Computed values

r2SCAN with HSE06 band edges predicts that interstitial F (F_i) in GeSi3 (P-4m2) (an ordered alloy) (remark: a lower state may be missing; this method missed its lab check) has a (+/−) transition level above the valence band of 0.58 eV and a (+/−) transition level below the conduction band of 0.35 eV.
r2SCAN gives a pair made of a C vacancy defect and Ti on the Si site (Vac_C–Ti_Si) in 4H-SiC (P6_3mc) (on the hexagonal site of C and the quasi-cubic site of Si, net spin 1 μB at charge +1 and 0 μB at charge 0) (remark: the spin is unsure; this method missed its lab check) a (+/0) donor level above the valence band of 1.01 eV and a (+/0) donor level below the conduction band of 1.60 eV.
HISS gives interstitial F (F_i) in monoclinic ZrO2 (P2_1/c) (net spin 2 μB at charge +1 and 1 μB at charge 0, in a metastable form at charge +1) (remark: the same atoms are lower as another defect; the host itself traps this carrier about as well; this method missed its lab check) a (+/0) donor level above the valence band of 0.75 eV and a (+/0) donor level below the conduction band of 5.39 eV.
DD-RSH-CAM + a hydrogenic model with r2SCAN's band mass predicts that Mg on the Al site (Mg_Al) in In3AlAs4 (P-43m) (an ordered alloy) (remark: spin-orbit coupling matters here, and is left out; this method missed its lab check) has a (0/−) acceptor level above the valence band of 0.04 eV and a (0/−) acceptor level below the conduction band of 1.11 eV.
HSE06 gives Ta on the Zr site (Ta_Zr) in HfZrO4 (P2_1) (an ordered alloy) (remark: spin-orbit coupling matters here, and is left out; less sure for a partly filled d or f shell; the host's gap may be too narrow; this method missed its lab check) a (+/0) donor level above the valence band of 4.67 eV, a (+/0) donor level below the conduction band of 1.08 eV, a (0/−) acceptor level above the valence band of 5.12 eV and a (0/−) acceptor level below the conduction band of 0.62 eV.
dielectric-dependent range-separated hybrid r2SCAN predicts that substitutional defect Cu_Pt in an unsupported 1T-PtSe2 sheet one monolayer thick (remark: such values missed their lab check) has a (+/0) donor level above the valence band of 0.26 eV, a (+/0) donor level below the conduction band of 2.21 eV, an absolute (+1/0) transition level (vacuum level = 0) of -6.18 eV, a (0/−) acceptor level above the valence band of 1.35 eV, a (0/−) acceptor level below the conduction band of 1.13 eV and an absolute (0/-1) transition level (vacuum level = 0) of -5.10 eV.
r2SCAN with HSE06 band edges gives Ir on the Ge site (Ir_Ge) in zinc-blende GeSi (F-43m) (remark: spin-orbit coupling matters here, and is left out; less sure for a partly filled d or f shell; not converged with the cell's size) a (0/−) acceptor level above the valence band of 0.79 eV and a (0/−) acceptor level below the conduction band of 0.30 eV.
r2SCAN+rVV10 gives Sb_Sn in free-standing puckered monolayer SnSe (remark: one charge is never the lowest in HSE06 (negative U); such values missed their lab check) a (+/0) donor level above the valence band of 0.98 eV, a (+/0) donor level below the conduction band of 0.40 eV, an absolute (+1/0) transition level (vacuum level = 0) of -3.67 eV, a (0/−) acceptor level above the valence band of 0.80 eV, a (0/−) acceptor level below the conduction band of 0.59 eV and an absolute (0/-1) transition level (vacuum level = 0) of -3.85 eV.
HSE06 on r2SCAN geometries gives a single interstitial Sr atom in a-Al2O3 (mean over cells' lowest sites) (remark: not checked against measurements; a learned potential made the glass; charge or spin leaves the guest in some cells; a charge between them is left out, as it didn't stay on the guest) a (2+/0) transition level above the valence band of 4.66 eV.
HSE06 gives interstitial O in amorphous In-Zn-O with an In/Zn atomic ratio of 1/5 (mean over sites) (remark: a learned potential made the glass; not checked against measurements, and a related check on crystals missed) a (0/2−) transition level above the valence band of 1.31 eV.
r2SCAN+rVV10 on r2SCAN geometries gives an extra Rh atom in amorphous SiO2 (mean over cells' lowest sites) (remark: not checked against measurements; a learned potential made the glass) a (2+/+) double donor level above the valence band of 0.69 eV, a (+/0) donor level above the valence band of 3.36 eV and a (0/−) acceptor level above the valence band of 4.47 eV.
HSE06 + a hydrogenic model with r2SCAN's band mass gives B on Sb's site in AlSb (F-43m) (remark: spin-orbit coupling matters here, and is left out) a (0/−) acceptor level above the valence band of 0.06 eV, a (0/−) acceptor level below the conduction band of 1.70 eV, a (−/2−) double acceptor level above the valence band of 0.22 eV and a (−/2−) double acceptor level below the conduction band of 1.54 eV.
r2SCAN gives Mg on the Si site (Mg_Si) in β-Si3N4 (net spin 2 μB at charge 0 and 1 μB at charge -1) (remark: depends on the cell's size; this method missed its lab check) a (0/−) acceptor level above the valence band of 0.27 eV and a (0/−) acceptor level below the conduction band of 4.72 eV.
r2SCAN with HSE06 band edges predicts that Co on the Al site (Co_Al) in AlAs (remark: less sure for a partly filled d or f shell; this method missed its lab check) has a (0/−) acceptor level above the valence band of 0.63 eV and a (0/−) acceptor level below the conduction band of 1.46 eV.
dielectric-dependent range-separated hybrid r2SCAN gives Hf-doped 2H-WSe2 monolayer (free-standing) with Hf replacing W and a neighbouring adsorbed H atom (remark: depends on the cell's size; the same atoms are lower as another defect; a charge is only barely stable; such values missed their lab check) a (+/0) donor level above the valence band of 0.08 eV, a (+/0) donor level below the conduction band of 2.50 eV and an absolute (+1/0) transition level (vacuum level = 0) of -5.69 eV.
G₀W₀@r2SCAN + r2SCAN relaxation energies predicts that Sb on the Mg site (Sb_Mg) in sellaite (MgF2) (remark: the host's gap may be too narrow; not converged with the cell's size; not checked against measurements) has a (+/0) donor level above the valence band of 8.46 eV, a (0/−) acceptor level above the valence band of 9.72 eV and a (−/2−) double acceptor level above the valence band of 10.58 eV.